Computed values

Within PBE+U, Mg6MnCoO8 (P4/mmm) is found to have a lattice constant a of 4.295 Å and a lattice constant c of 8.572 Å.